With PBEsol, we obtain for TmAlO3 (P63/mmc) (remark: 4f moments left out) a net magnetic moment of 0.00 μB/atom. Calculations on germanium arsenide (I4mm, no. 107) with r2SCAN yield a net magnetic moment of 0.00 μB/atom. With r2SCAN+rVV10, we obtain for HfCu2As2 (P-3m1, no. 164) a net magnetic moment of 0.00 μB/atom. With r2SCAN, we obtain for HfTiN2 (Pmmn) a net magnetic moment of 0.00 μB/atom. Calculations on Cu2Al2SeS3 (Pm, no. 6) with HSE06+D3 yield a net magnetic moment of 0.00 μB/atom. Calculations on Bi2HgS4 (C2/m) with r2SCAN+rVV10 yield a net magnetic moment of 0.00 μB/atom. Calculations on LaGaAl (P-6m2, no. 187) with PBEsol yield a net magnetic moment of 0.00 μB/atom. Calculations on Ag2ICl (R-3m) with r2SCAN+rVV10 yield a net magnetic moment of 0.00 μB/atom. With PBE, we obtain for Nb3Rh17 (R-3m, no. 166) a net magnetic moment of 0.00 μB/atom. Calculations on CsSc4Ru2Te (P4/nmm, no. 129) with PBE yield a net magnetic moment of 0.12 μB/atom. With PBE, we obtain for BaY2Au3Si3 (P-6m2, no. 187) a net magnetic moment of 0.00 μB/atom. Calculations on DyCo2RuB2 (Cmmm, no. 65) with r2SCAN (remark: 4f moments left out) yield a net magnetic moment of 0.00 μB/atom. With r2SCAN, we obtain for CaSm2CF4 (R-3m, no. 166) (remark: 4f moments left out) a net magnetic moment of 0.00 μB/atom. Calculations on CrTeBr (Pmmn, no. 59) with r2SCAN+rVV10 (remark: the magnetic order is undecided) yield a net magnetic moment of 1.02 μB/atom. With r2SCAN+rVV10, we obtain for Y8N7 (Fm-3m, no. 225) a net magnetic moment of 0.00 μB/atom. With r2SCAN+rVV10, we obtain for Au3InBi (P-3m1) a net magnetic moment of 0.00 μB/atom. Calculations on BaAg4S3 (Cmcm) with r2SCAN+rVV10 yield a net magnetic moment of 0.00 μB/atom. Calculations on MoIrP (Pnma, no. 62) with r2SCAN yield a net magnetic moment of 0.00 μB/atom. Calculations on HfNi2Si3 (I4/mmm) with r2SCAN yield a net magnetic moment of 0.00 μB/atom. Calculations on TlPb2O2Br3 (C2/m, no. 12) with optB86b-vdW yield a net magnetic moment of 0.00 μB/atom. With r2SCAN, we obtain for YNi (Pm-3m, no. 221) a net magnetic moment of 0.00 μB/atom. Calculations on NiO2 (P42/mnm) with r2SCAN yield a net magnetic moment of 0.13 μB/atom. With PBE, we obtain for Lu2Ru (I4/mcm) a net magnetic moment of 0.00 μB/atom. With r2SCAN+rVV10, we obtain for Ba3ZrTi2O9 (P-3m1, no. 164) a net magnetic moment of 0.00 μB/atom.